Simulation summary

transition-state theory on r2SCAN+rVV10 predicts that the reaction [C2H4S2]H* + Hf(NMe2)4 → [C2H4S2]Hf(NMe2)3* + HNMe2 (Hf(NMe2)4 = tetrakis(dimethylamido)hafnium) at a full inhibitor layer of 1,2-ethanedithiol (bound by ethanedithiol → C2H5S2* + ½ H2; 3.2 per nm²) on clean ruthenium (0001) surface (10 Pa gas pressure, 1.57 nm² cell) (remark: not checked against measurements; with estimated vibrations) has a log10 of the prefactor of the reaction from the adsorbed state in s⁻¹ (250 °C) of 8.6.
transition-state theory on r2SCAN+rVV10 gives the reaction [C2H3O2]* + Hf(MeCp)2Me2 → Me* + [C2H3O2]Hf(MeCp)2Me* (Hf(MeCp)2Me2 = dimethylbis(methylcyclopentadienyl)hafnium) at a full inhibitor layer of acetic acid (bound by AcOH → C2H3O2* + ½ H2; 7.4 per nm²) on clean tungsten (110) surface (10 Pa gas pressure, 1.48 nm² cell) (remark: not checked against measurements; from a constrained structure, not a true saddle; with estimated vibrations) a log10 of the prefactor of the reaction from the adsorbed state in s⁻¹ (250 °C) of 11.3 and a log10 of the rate constant of the reaction from the adsorbed state in s⁻¹ (250 °C) of -52.5.
transition-state theory on r2SCAN+rVV10 gives the reaction BuSH → SH* + C4H9* (BuSH = butanethiol) on bare TaN(100), cubic phase, distorted (10 Pa gas pressure, 1.54 nm² cell) (remark: this method missed its lab check on sticking probabilities; a structure isn't fully relaxed; its electronic state is in doubt; the ideal slab's distortion is peculiar to this cell; with estimated vibrations) a log10 of the prefactor of the reaction from the adsorbed state in s⁻¹ (250 °C) of 13.0 and a log10 of the rate constant of the reaction from the adsorbed state in s⁻¹ (250 °C) of 5.8.
transition-state theory on r2SCAN+rVV10 predicts that the reaction Ge-H* + MoO2Cl2 → Ge-(MoO2Cl2·H)* on Si$_{0.5}$Ge$_{0.5}$(100) with OH on each dimer's Si and H on its Ge, on alternate sides of the row (10 Pa gas pressure, 1.22 nm² cell) (remark: this method missed its lab check on sticking probabilities; a lower, reacted state exists; one random arrangement of the alloy; with estimated vibrations) has a log10 of the prefactor of the reaction from the adsorbed state in s⁻¹ (250 °C) of 12.7 and a log10 of the rate constant of the reaction from the adsorbed state in s⁻¹ (250 °C) of 6.7.
transition-state theory on r2SCAN+rVV10 gives the reaction O-H* + hexyne → O-(hexyne·H)* (hexyne = 3-hexyne) on disordered RuO2 layer on Ru(0001), with 3.8 OH per nm² (a model of ruthenium's native oxide) (1.57 nm² cell, gas at 10 Pa) (remark: this method missed its lab check on sticking probabilities; a structure isn't fully relaxed; one patch of a glass that a learned potential made; other bonds change too; the path was followed in a higher electronic state; with estimated vibrations) a log10 of the prefactor of the reaction from the adsorbed state in s⁻¹ (250 °C) of 13.8 and a log10 of the rate constant of the reaction from the adsorbed state in s⁻¹ (250 °C) of -0.7.
transition-state theory on r2SCAN+rVV10 predicts that the reaction Ru(tmm)(CO)3 → Ru(tmm)(CO)2* + CO* (Ru(tmm)(CO)3 = tricarbonyl(trimethylenemethane)ruthenium) at a full inhibitor layer of imidazole (bound by imidazole → C3H3N2* + ½ H2; 6.1 per nm²), less one molecule per cell, on clean copper (111) surface (10 Pa gas pressure, 1.48 nm² cell) (remark: not checked against measurements; an unconfirmed saddle; with estimated vibrations) has a log10 of the prefactor of the reaction from the adsorbed state in s⁻¹ (250 °C) of 12.6 and a log10 of the rate constant of the reaction from the adsorbed state in s⁻¹ (250 °C) of -6.6.
transition-state theory on r2SCAN+rVV10 predicts that the reaction [C2H3O2]* + MoO2(acac)2 → acac* + [C2H3O2]MoO2(acac)* (MoO2(acac)2 = bis(acetylacetonato)dioxomolybdenum) at a full inhibitor layer of acetic acid (bound by AcOH + OH* → C2H3O2* + H2O; 5.4 per nm²) on amorphous Al$_2$O$_3$ film surface with an areal OH density of 7.2/nm² (10 Pa gas pressure, 1.11 nm² cell) (remark: not checked against measurements; a higher saddle may lie on the way; crowded by its periodic images; from a constrained structure, not a true saddle; one patch of a glass that a learned potential made; the reference layer relaxed to a lower form; the slab has a lower form; with estimated vibrations) has a log10 of the prefactor of the reaction from the adsorbed state in s⁻¹ (250 °C) of 10.2 and a log10 of the rate constant of the reaction from the adsorbed state in s⁻¹ (250 °C) of -16.1.
transition-state theory on r2SCAN+rVV10 predicts that the reaction [C5H4N]* + MoCl5 → Cl* + [C5H4N]MoCl4* at a full inhibitor layer of pyridine (bound by pyridine → C5H4N* + ½ H2; 4.2 per nm²) on clean platinum (111) surface (10 Pa gas pressure, 1.67 nm² cell) (remark: not checked against measurements; each molecule is taken to wait as the bound ion; from a constrained structure, not a true saddle; the adsorbed precursor is ionized, so this holds only at about one per cell; with estimated vibrations) has a log10 of the prefactor of the reaction from the adsorbed state in s⁻¹ (400 °C) of 11.9 and a log10 of the rate constant of the reaction from the adsorbed state in s⁻¹ (400 °C) of 1.1.